Simulation summary

ZrPtAl [P-62m] was studied in PET-MAD-S 1.6 (machine-learned potential) (remark: doubtful: it relaxed to a cell whose proportions differ from the given one's by over 8%), where its atomic volume equals 18 Å³/atom.